Simulation summary

r2SCAN+rVV10 gives the band of the O-H stretch of weakly hydrogen-bonded OH bonded to Si (one mode per cell) at the reacting site after the step O-H* + SiH3(NiPr2) → O-SiH3* + HNiPr2 on amorphous SiO2 with 4.1 OH per nm² (1.5 nm² cell) (remark: one small patch, and a learned potential made the glass; the product may have lower forms) a bond length averaged over the stretching bonds of 0.963 Å, a Cartesian interatomic force constant along the bond of 48.4 eV/Å² and a hydrogen-bond length from H to H of 1.93 Å.